Computed values

monoclinic Li2ZnAl2O5 (C2/m) was studied in r²SCAN, where its electronic dielectric permittivity εel (r2SCAN meta-GGA) equals 3.22. Within r²SCAN, trigonal KNa2AlV2O8 (P-3m1) is found to have an electronic dielectric permittivity εel (r2SCAN meta-GGA) of 3.25. orthorhombic IrPTe (Pbca) was studied in r²SCAN, where its electronic dielectric permittivity εel (r2SCAN meta-GGA) equals 15.35. Within r²SCAN, monoclinic TiOBr2 (titanyl bromide) (C2) is found to have an electronic dielectric permittivity εel (r2SCAN meta-GGA) of 5.23.